DFT results

[r2SCAN] Ag2GePbS4 (space group C2/m, monoclinic): D(E) averaged from about 0.2 eV below to about 0.2 eV above E_F = 0.288 states/eV per atom
[AM05] CRe2SiY (space group Cmcm, orthorhombic), +1.5% [001] uniaxial strain: D(E) averaged from about 0.2 eV below to about 0.2 eV above E_F = 0.475 states/eV per atom